Within transition-state theory on r2SCAN+rVV10, the reaction C4H10N* + H2O → BuNH2 + OH* at a full inhibitor layer of butylamine (bound by BuNH2 + OH* → C4H10N* + H2O; 4.2 per nm²) on OH-terminated amorphous HfO$_{2}$ (6.7 OH nm⁻²) (1.19 nm² cell, gas at 10 Pa) (remark: this method missed its lab check on layers' densities and losses; a higher saddle may lie on the way; a lower path may exist; an unconfirmed saddle; one patch of a glass that a learned potential made; with estimated vibrations) is found to have an Arrhenius parameter E$_{a}$ for the rate constant from the adsorbed state at 250 °C of 1.08 eV, a log₁₀ of the Arrhenius prefactor for the surface reaction starting from the adsorbed state, in s⁻¹, at 250 °C of 15.7, a log10 of the first-order rate constant for reaction of the adsorbed species, in s⁻¹, at 250 °C of 5.3, a log10 of the backward rate constant (s⁻¹) at 250 °C of 6.4 and a log10 of the reactive uptake coefficient at 250 °C of -3.8.
An In atom (bonded to 6 O; 3.65 Å from the defect) at an O vacancy (charge 0; the missing O was bonded to 1 In, 2 Ga and 1 Zn; nearest metals Ga at 1.5 Å, Ga at 1.7 Å, Zn at 2.2 Å, In at 2.4 Å and Ga at 3.5 Å) in glassy InGaZnO$_{4}$ was studied in r²SCAN (remark: not checked against measurements; a learned potential made the glass; with the core hole its sign may differ), where its initial-state ΔBE(In 1s) vs. the In mean in the defect-free film equals -0.14 eV and its In 1s binding energy shift without final-state effects, relative to the same atom in the absence of the defect equals -0.03 eV.